First-principles data

r2SCAN+rVV10 predicts that a surface Ru atom (bonded to 2 H and 9 Ru, and to Hf of the adsorbate; level with the adsorbate-free surface's top heavy atom; one of 2 alike) beside reacted Hf(OEt)4 (turned into C8H21HfO4 (with H from the slab, on Ru)) on 1 ML H(fcc)/Ru(0001) (coverage 0.63 per nm²) (remark: other products may be lower) has a d_min(Ru–H) of 1.79 angstrom, a d_max(Ru–H) of 1.82 angstrom, a shortest Ru-Ru bond distance of 2.63 angstrom, a length of the longest ruthenium–ruthenium bond of 2.73 angstrom and a Ru–Hf(ads) bond length of 2.96 angstrom.